crystal, system, theory, remark, energy change for the same dissociation on going from isolated reactants to the most stable product identified (whose bonding need not match the equation) [eV]
"fluorinated anatase TiO2(001), with 4.7 terminal F per nm²", "etch step HF(g) → F (on 1 Ti) + H (on 1 O) (HF splitting its H-F bond, starting over Ti and O), 1.28 nm² supercell", RPBE//r²SCAN+rVV10, not checked against measurements; other bonds change too, -0.31